{"formula": "Pd2ZnIn", "sg": "P4/mmm", "case": "Cd_In, 1 out of 8", "xc": "DFT-r2SCAN", "substitution energy [eV]": 0.02}